Computed values

We ran r2SCAN+U on Ba2 Mn2 O5 (space group Pbam) and found that its computed minimum direct band gap is 1.81 eV. When Hg2 O1 Ti2 (space group P-3m1) is calculated with r2SCAN, the magnetic moment is 0.00 μB/atom. We ran r2SCAN on LiYPtSn (space group F-43m) and found that its volumetric mass density is 9.03 g/cm³, its signed distance to the hull of all other phases (positive above) is -31 meV/atom and its atomization energy per atom is 4.65 eV/atom. We ran r2SCAN on Cu4 Sn4 Tb3 (space group Immm) (remark: 4f moments left out) and found that its magnetic moment is 0.00 μB/atom. We ran r2SCAN on Ba3 Lu2 O5 Se1 (space group P4/mmm) and found that its mean atomic volume is 19.6 A^3/atom. We ran our DFT code (PBEsol) on BN: monolayer hexagonal BN with 1 O added, and 2 B and 1 N removed, structure 3ce7f5 and found that its energy referenced to the starting point is 0.76 eV. Experiment gives BaO (NaCl type, Fm-3m) a smallest direct gap of 3.98 eV (single crystal, 2 K, direct gap at X point). We ran r2SCAN on BaO (barium oxide) (space group P63/mmc) and found that its computed minimum direct band gap is 2.82 eV. When MgTe with 48% ZnTe, doped with 10^16 cm⁻³ Na, grown at 650 °C with anion share 1 is calculated with VASP (PBEsol), the base-10 logarithm of the hole concentration per cm³ is 17.05, the decimal logarithm of the compensation charge density in cm⁻³ is 12.83 and the dopant chemical potential relative to saturation is -0.665 eV. When GaAs, doped with 10^19.3 cm⁻³ Zn, grown at 1000 °C with anion share 0.68 is calculated with our DFT code (r2SCAN), the base-10 logarithm of the hole concentration per cm³ is 19.30, the decimal logarithm of the compensation charge density in cm⁻³ is 15.35, the solid solubility as log10(atoms/cm³) is 20.82 and the dopant chemical potential relative to saturation is -0.910 eV. When TlGaCl4 (thallium tetrachlorogallate) (space group I-42m) is calculated with r2SCAN+rVV10, the volumetric mass density is 3.77 g/cm³, the signed distance to the hull of all other phases (positive above) is 8 meV/atom and the atomization energy per atom is 3.17 eV/atom. We ran PBE on B1 Ir1 Li1 (space group Fddd) and found that its volumetric mass density is 9.35 g/cm³, its signed distance to the hull of all other phases (positive above) is -143 meV/atom, its atomization energy per atom is 5.58 eV/atom and its density of states at the Fermi level is 0.10 per eV per atom. When a hexagonal indium nitride(10-10) slab is calculated with r2SCAN+rVV10, the E_surf is 1.64 J m-2. We ran r2SCAN+U on O3 Pb1 V1 (space group P4mm) and found that its volumetric mass density is 7.42 g/cm³. We ran r2SCAN+rVV10 on an As2 K1 Na1 Ru2(001) slab (space group P4mm) and found that its E_surf is 0.22 J m-2. We ran r2SCAN on Be1 Ga2 I4 (space group P21) and found that its E_form is -0.45 eV/atom. When an Au1 Ba1 La1(010) slab (space group Cmcm) is calculated with PBE, the E_surf is 0.23 J m-2. When CuMg2GaSe4 (space group I-42m) is calculated with r2SCAN+rVV10, the magnetic moment is 0.00 μB/atom. We ran r2SCAN on the (311) face of RhH (rhodium monohydride) (space group Fm-3m) and found that its E_surf is 1.49 J m-2. We ran r2SCAN on calcite-type scandium borate and found that its clamped-ion permittivity ε∞ computed with the r2SCAN functional is 3.63. We ran r2SCAN+rVV10 on the (211) surface of SrPd3O4 (space group Pm-3n) and found that its E_surf is 1.61 J m-2. When As2 Ni2 Ra1 (space group I4/mmm) is calculated with r2SCAN, the E_form is -0.68 eV/atom. We ran r2SCAN on LuNiGa4 (space group Cmcm) and found that its E_form is -0.52 eV/atom. We ran HSE06 on Bi1 La1 O3 (space group P4/nmm) and found that its computed electronic band gap is 1.10 eV. When F2 Li2 Mg1 O1 (space group I4/mmm) is calculated with r2SCAN, the clamped-ion permittivity ε∞ computed with the r2SCAN functional is 2.31. Experiment gives ThCl4 (I41/a) a formation enthalpy of -1186.8 kJ/mol (tetragonal, 298 K). When ThCl4 (space group I41/a) is calculated with r2SCAN+rVV10, the E_form is -2.59 eV/atom. When Ca1 Ga1 N1 (space group P4/nmm) is calculated with r2SCAN+rVV10, the E_form is -0.91 eV/atom. When F5 Sr1 Tl1 (space group C2/c) is calculated with r2SCAN+rVV10, the volumetric mass density is 6.96 g/cm³, the signed distance to the hull of all other phases (positive above) is -1 meV/atom and the atomization energy per atom is 4.31 eV/atom. We ran our DFT code (PBEsol) on MoSe2: monolayer MoSe2 with 1 F, 1 Mo and 1 O added, and 1 Se removed, structure 2d5a48 and found that its energy referenced to the starting point is -6.37 eV. We ran PBE on the (10-10) surface of BaIr3B2 (space group P6/mmm) and found that its E_surf is 1.38 J m-2. When a Cu4 Ge4 Tm3(121) slab (space group Immm) is calculated with RPBE (remark: on (121), nearest to Ge and Tm), the RPBE energy barrier for dissociative chemisorption of NH3(g) is 0.26 eV, the dissociation barrier of adsorbed NH3 (RPBE) is 1.15 eV and the RPBE transition-state energy for NH3 dissociation is 0.26 eV. We ran r2SCAN on TaOF3 (tantalum oxytrifluoride) (space group Cmcm) and found that its mean atomic volume is 13.3 A^3/atom. When the (001) surface of Rb3W2Co4As6 (space group I4/mmm) (another cut, no spin) is calculated with r2SCAN, the E_surf is 0.64 J m-2.